Task: estimate the DD-PBE0 on HSE06 geometries result for Mo(Al) in aluminum nitride (charge -1, spin 2, about C1 symmetry, nucleus: N with 3 Al at 1.82 to 1.84 Å and 1 Mo at 2.18 Å, 2.18 Å from the atom with the most spin) (remark: the sign means little, as η is near 1).
Answer: CQ(¹⁴N) 0.32 MHz

Task: estimate the DFT-HSE06 result for the Mn(Ga)–Zn(Ga) center in gallium nitride (charge -1, spin 2, about Cs symmetry, nucleus: N with 1 Mn at 1.89 Å, 2 Ga at 1.91 Å and 1 Zn at 2.09 Å, 1.89 Å from the atom with the most spin) (remark: the sign means little, as η is near 1).
Answer: CQ(¹⁴N) 1.13 MHz and quadrupole asymmetry parameter 0.96